EuLaZnIn (space group Imm2, No. 44) / r²SCAN / net magnetic moment μ 1.8 μB per atom
TaCu2 (space group P63/mmc, No. 194) / r²SCAN / theoretical density 12.36 g/cm3 / nearest-neighbor distance averaged over all atoms 2.516 Å / a 4.296 Å / lattice parameter c 5.178 Å / average first-shell bond length around the Cu site 2.726 Å
lutetium disilicide (LuSi2) (space group I41/amd, No. 141) / HSE / calculated band gap 0.0 eV
lead(II) sulfide (PbS) (space group R3m, No. 160) / vdW-DF-C09 / calculated direct band gap 1.716 eV; vs experimental value: PbS (rocksalt, Fm-3m): smallest direct gap = 0.41 eV (300 K)
platinum(II) sulfide (PtS) (space group P42/mmc, No. 131), under 6 GPa / HSE / calculated band gap 1.6 eV; vs experimental value: PtS (P42/mmc) at ambient pressure: band gap = 0.64 eV (thermal gap)
strontium orthosilicate (Sr2SiO4) (space group I4/mmm, No. 139) / GGA-PBEsol / lowest Γ-point phonon frequency excluding acoustic modes (imaginary reported as negative) 145.3 1/cm / average high-frequency dielectric constant 3.846 / mean long-wavelength refractive index 1.961 / extraordinary minus ordinary refractive index -0.011; vs experimental value: Sr2SiO4 (phase not stated): refractive index = 1.756 (at 589 nm, greatest principal value)
Mg5VO6 (space group C2/m, No. 12) / GGA-PBEsol / bulk modulus B 165 GPa
Mg3Rh2Au (space group Cmmm) / HSE (remark: doubtful: it includes the strain energy of another functional's geometry) / E_form -0.7 eV atom⁻¹